orthorhombic VTiC (space group Pmn2<sub>1</sub>) / DFT-HSE06 (remark: doubtful: it includes the strain energy of another functional's geometry) / ΔH<sub>f</sub>: -0.69 eV per atom
CeIr (space group P63/mmc) / PET-OMat-S (machine-learned potential) / C44: 28.45 GPa / ν (Hill average): 0.380 / aggregate compressional wave velocity V<sub>P</sub>: 3.576 km/s / shear sound speed (polycrystalline): 1.574 km/s / elastic Debye temperature θ<sub>D</sub>: 185.1 K
trigonal TiZrHfBa<sub>3</sub>O<sub>9</sub> (space group P3m1), biaxially strained by +2% in the (0001) plane / optB88-vdW / average volume per atom: 14.7 Å³ per atom
monoclinic BiSbSeTe<sub>2</sub> (space group P2/m) / optB88-vdW / ΔH<sub>f</sub>: -0.26 eV per atom
trigonal Au<sub>2</sub>CaTe<sub>2</sub> (space group P-3m1) / optPBE-vdW / average volume per atom: 29.8 Å³ per atom
monoclinic Al<sub>3</sub>InSc<sub>2</sub>Sb<sub>6</sub> (space group Pm) / PET-OMat-S (machine-learned potential) / ΔH<sub>f</sub>: -0.22 eV per atom
La2Pd2PNO2 (space group P4mm) / PBEsol+DMFT / largest long-lived d-shell local moment in the paramagnetic state: 0.000 Bohr magnetons / largest instantaneous d-shell magnetic moment: 0.861 Bohr magnetons / ratio of the quasiparticle effective mass to the band mass: 1.023
monoclinic LiTa<sub>2</sub> (space group P2<sub>1</sub>/m), P = 10 GPa / r2SCAN+SOC / density of states N(E) averaged over approximately E<sub>F</sub> ± 0.2 eV: 0.847 states/eV per atom
Al5P2As3 (space group Cm) / PET-OMAD-S (machine-learned potential) / ΔH<sub>f</sub>: -0.48 eV per atom
YScSe2 (space group R3m) / r2SCAN+SOC / density of states N(E) averaged over approximately E<sub>F</sub> ± 0.2 eV: 0.297 states/eV per atom / Fermi-surface average of v<sub>F</sub>: 2.868 10⁵ m/s
orthorhombic CdLi<sub>2</sub>I<sub>4</sub> (space group Cmmm) / DFT-PBEsol / static dielectric constant κ: 12.6
monoclinic TlHg<sub>2</sub>LiSe<sub>2</sub>S<sub>2</sub> (space group C2) / DFT-r2SCAN / CBM effective mass: 0.09 m_e